Simulation summary

DFT-PBEsol run on Zr4RuPd (P4/mmm) (remark: without LO-TO splitting) finished: highest-frequency Γ mode without LO–TO splitting = 234 cm-1
DFT-HSE06 run on YAuSi (P63mc) finished: mean density of states in a window of roughly ±0.2 eV centred on E_F = 0.364 states/eV per atom
DFT-HSE06 run on TaCuGeSi (P4/nmm) finished: atomic volume = 14.5 A^3/atom
r2SCAN+rVV10 run on ZnLaRu2Ge2 (P4mm) finished: formation energy = -0.46 eV/atom
DFT-PBEsol run on MgTaCu2 (P4/mmm) finished: (ρλ)_avg over directions = 7.451 10⁻¹⁶ Ω m², ρ_0λ within the basal plane = 6.398 10⁻¹⁶ Ω m², bulk resistivity × MFP, c direction = 11.11 10⁻¹⁶ Ω m², VRH Poisson's ratio = 0.317, aggregate compressional wave velocity V_P = 4.453 km s⁻¹, transverse sound velocity v_t of the polycrystalline aggregate = 2.304 km s⁻¹
DFT-HSE06 run on Li3PTe4 (P-43m) (remark: without LO-TO splitting) finished: highest-frequency Γ mode without LO–TO splitting = 397 cm-1
DFT-PBEsol run on InBN2 (P-4m2) finished: formation energy = -0.12 eV/atom
rigid-ion Morse (force field) run on ordered MgSn0.5Si0.5O3 (C2/m) finished: bulk modulus B_0 = 169 GPa
HSE12s run on Pb2CdS2Se (P-3m1), pressurized to 3 GPa finished: calculated lowest direct band-gap energy E_dir = 1.192 eV
MACE-MPA-0 (machine-learned potential) run on LaZrCo2 (P4/mmm) finished: bulk modulus B_0 = 99 GPa
OFR2 run on ZrTiCo2Si2 (Imma) finished: formation energy = -0.78 eV/atom
DFT-r2SCAN run on TaCr2 (I41/amd) finished: unit-cell parameter a = 4.871 Å, unit-cell parameter c = 6.902 Å, theoretical density = 11.56 g/cm³, ⟨d_NN⟩ = 2.576 Å, mean bond length at the Ta site for 16-fold coordination = 2.890 Å [experimental value: TaCr2 (C14, P63/mmc): density 11.2 g/cm³]
evGW0@r2SCAN run on ordered Ga0.2Al0.8N (Immm), pressurized to 9 GPa finished: calculated lowest direct band-gap energy E_dir = 5.615 eV
DFT-r2SCAN run on CaPbSe2 (P4/mmm) (remark: doubtful) finished: low-frequency dielectric constant = 46.2
DFT (LDA) run on Mg2Sc6O (Fm-3m) finished: formation energy = -0.76 eV/atom
DFT-r2SCAN run on Ba2Co2Zn (R-3m) finished: net spin moment = 0.75 μB/atom
DFT-r2SCAN run on Ta2Ag3Pd (Pm) (remark: doubtful: the reference from which the result counts may be unsound) finished: energy of mixing ΔE_mix (reference states: TaPd2 and TaAg2, both in space group Cmcm) = -8.109 meV per atom
WC run on BaYPd2Al4 (Amm2) finished: calculated band gap E_g = 0.00 eV
DFT-PBEsol run on CaCd7O8 (P3m1) (remark: without LO-TO splitting) finished: highest-frequency Γ mode without LO–TO splitting = 467 cm-1
PET-OMat-S (machine-learned potential) run on Ti3MoCu2 (P4/mmm) finished: bulk modulus B_0 = 132 GPa
AM05 run on MgLu2Ag (Fm-3m) finished: mean density of states in a window of roughly ±0.2 eV centred on E_F = 0.840 states/eV per atom, mean Fermi velocity ⟨v_F⟩ = 3.775 10⁵ m/s
DFT (LDA) run on ordered Sn0.5Ge0.5 (P-6m2), uniaxially strained by -0.75% along [0001] finished: mean density of states in a window of roughly ±0.2 eV centred on E_F = 0.035 states/eV per atom, ΔE vs. the undeformed cell = 0.607 meV per atom, σ (uniaxial, tension positive) = -0.952 GPa
DFT-PBEsol run on LaScIn (P4/nmm) finished: C33 = 68.25 GPa, C44 = 1.57 GPa, direction-averaged ω_p = 2.491 eV, Drude ħω_p (ab-plane component) = 2.136 eV, c-axis Drude plasma frequency = 3.082 eV, (ρλ)_avg over directions = 14.23 10⁻¹⁶ Ω m²
mBEEF run on rock-salt niobium carbide (Fm-3m) finished: mean density of states in a window of roughly ±0.4 eV centred on E_F = 0.347 states/eV per atom
TM run on Ba3Zn3SbAs2H3 (R3) (remark: doubtful: the cell isn't fully relaxed) finished: effective mass of electrons = 0.18 mₑ
PBEsol+SOC run on Na2AuH5 (I4mm) finished: effective mass of electrons = 0.45 mₑ
TASK run on SnGeS4 (P-42c) finished: calculated lowest direct band-gap energy E_dir = 2.125 eV
PBEsol on HSE06 bands + spin-orbit coupling run on Zn2OS (I-42d) finished: one-third of the trace of the electron mobility tensor at 300 K = 405.2 cm²/Vs, electron mobility in the ab plane at 300 K = 402.4 cm²/Vs, electron mobility μ_e in the c direction at 300 K = 411.0 cm²/Vs, mean mobility of electrons parallel to the strained plane at T = 300 K = 406.7 cm²/Vs, out-of-plane electron mobility at 300 K under in-plane strain = 402.4 cm²/Vs, directionally averaged hole mobility at 300 K = 17.17 cm²/Vs
r2SCAN+D3(BJ) run on Al2PNbO8 (Cmmm) finished: calculated lowest direct band-gap energy E_dir = 1.521 eV
DFT-PBEsol run on Ba2Au (I4/mmm) finished: calculated band gap E_g = 0.00 eV
MACE-MPA-0 (machine-learned potential) run on MnAg2AuS4 (I-42m), biaxial ε_∥ = -0.5%, (001) plane finished: ΔE vs. the undeformed cell = 0.141 meV per atom, mean in-plane stress σ_∥ (positive = tensile) = -0.193 GPa
SevenNet-0 (machine-learned potential) run on half-Heusler TiIrAs, pressurized to 2 GPa (remark: without LO-TO splitting) finished: highest-frequency Γ mode without LO–TO splitting = 229 cm-1